Crystal & System & Method & Remark & net GPC (Nb, 200 °C) [atoms/nm²] & net GPC (Si, 200 °C) [atoms/nm²] \\
\hline
three-pulse thermal ALD process for NbSi₂ with Nb(CH₃O)₅ first, Si₂Cl₆ second and H₂ third on Si-terminated NbSi₂(101̄2) & doses: 10 Pa for 2 s then 100 Pa for 10 s then 100 Pa for 10 s, with 5 s purges & a mean-field microkinetic model on r²SCAN+rVV10//rev-vdW-DF2 (worse than guessing on published processes) & this model missed its lab check; growth from the precursor alone may be false; the model has no sink for the precursor's carbon, so any that stays limits growth; saturation is unsure, as dense layers rebuild the surface; no growth of NbSi2, with solid C favoured; that may be false, as this functional puts deposition too far uphill; not yet steady & 0.012 & 0.00 \\